First-principles data

[r2SCAN on r2SCAN+rVV10 geometries] dried amorphous SiO2, with strained, exposed Si and 1.4 free OH per nm², surface O atom (bonded to Si, and to C of the adsorbate; 1.8 Å below the adsorbate-free surface's top heavy atom) beside reacted CF2 (inserted into a surface Si-O bond), coverage 0.69 per nm² (remark: one small patch, and a learned potential made the glass; the surface is metastable, as it has a lower form; other products may be lower): ground-state Bader charge of O = -1.41 e, Bader charge on core-ionised O, counting the hole's positive charge = -0.80 e